Calculated properties

1. Mg6SnAl (space group P4/mmm), on the lattice of Mg6GaAl: mBEEF (remark: doubtful: the k-mesh, or the interpolation on it, may be too coarse) mean density of states in a window of roughly ±0.2 eV centred on E_F 0.402 states/eV per atom